Computed values

Cu2NiPt in C2/m, monoclinic by DFT-PBEsol (remark: without LO-TO splitting) → highest phonon wavenumber at q = 0 (without LO–TO splitting) 263 1/cm
Ta2NbGe3Si3 in C2 by MACE-MPA-0 (machine-learned potential) (remark: without LO-TO splitting) → highest phonon wavenumber at q = 0 (without LO–TO splitting) 330 1/cm
Be3ZnS2Te2 in R3m by PET-OMat-S+D3(BJ) (machine-learned potential) (remark: without LO-TO splitting) → highest phonon wavenumber at q = 0 (without LO–TO splitting) 619 1/cm
MoSeTe in Cm by PET-OMAD-S+D3(BJ) (machine-learned potential) (remark: without LO-TO splitting) → highest phonon wavenumber at q = 0 (without LO–TO splitting) 326 1/cm
WTiGe2Si2 in F222, orthorhombic by PET-OMat-S (machine-learned potential) (remark: without LO-TO splitting) → highest phonon wavenumber at q = 0 (without LO–TO splitting) 394 1/cm
NbW2Mo in Imm2 by PET-OMAD-S (machine-learned potential) (remark: without LO-TO splitting) → highest phonon wavenumber at q = 0 (without LO–TO splitting) 254 1/cm
Ga2Al3PAs4 in I-4m2 by PET-MAD-S 1.6 (machine-learned potential) (remark: without LO-TO splitting) → highest phonon wavenumber at q = 0 (without LO–TO splitting) 432 1/cm
AlNbO4 in Pbcn by DFT-PBEsol (remark: without LO-TO splitting) → highest phonon wavenumber at q = 0 (without LO–TO splitting) 839 1/cm
Fe3CoPdNi in Amm2 by SevenNet-l3i5 (machine-learned potential) (remark: without LO-TO splitting) → highest phonon wavenumber at q = 0 (without LO–TO splitting) 286 1/cm
AlGaPSb in P3m1, trigonal by DFT-PBE (remark: without LO-TO splitting) → highest phonon wavenumber at q = 0 (without LO–TO splitting) 405 1/cm
FeTeS in P21/c by DFT-PBE (remark: without LO-TO splitting) → highest phonon wavenumber at q = 0 (without LO–TO splitting) 336 1/cm
NiTiGe2 in Pmn21, orthorhombic by DFT-PBEsol (remark: without LO-TO splitting) → highest phonon wavenumber at q = 0 (without LO–TO splitting) 319 1/cm
Cs4PBr in R-3m, rhombohedral by PET-OMat-S (machine-learned potential) (remark: without LO-TO splitting) → highest phonon wavenumber at q = 0 (without LO–TO splitting) 173 1/cm
Al2NP in R-3m, rhombohedral by PET-OMat-S (machine-learned potential) (remark: without LO-TO splitting) → highest phonon wavenumber at q = 0 (without LO–TO splitting) 473 1/cm
Mg2Cl3Br in P-6m2, hexagonal by PET-OMAD-S (machine-learned potential) (remark: without LO-TO splitting) → highest phonon wavenumber at q = 0 (without LO–TO splitting) 347 1/cm
In2TeSe in P63mc by PBEsol+D3 (remark: without LO-TO splitting) → highest phonon wavenumber at q = 0 (without LO–TO splitting) 223 1/cm